{"compound": "ordered PbGe0.75Sn0.25", "space_group": "P3m1, trigonal", "method": "LDA", "cell volume per atom [A^3/atom]": 31.7}
{"compound": "gamma-TiAl", "space_group": "P4/mmm", "system": "-3% uniaxial strain along [001]", "method": "PET-MAD-S 1.6 (machine-learned potential)", "cell volume per atom [A^3/atom]": 15.9}